DFT results

- Sc3.75Mn1.25Ge3 [P63/mcm], substitutionally disordered alloy: DFT-r2SCAN ΔEf -0.7 eV atom⁻¹
- Zn0.875Cr0.125O [P63mc], substitutionally disordered alloy: DFT-r2SCAN ΔEf -1.6 eV atom⁻¹
- Bi1.75Ru0.25Te3 [R-3m], substitutionally disordered alloy: r2SCAN+rVV10 ΔEf -0.2 eV atom⁻¹
- C14H14Cl2N4Pb [P2/c]: r2SCAN+rVV10 ΔEf -0.1 eV atom⁻¹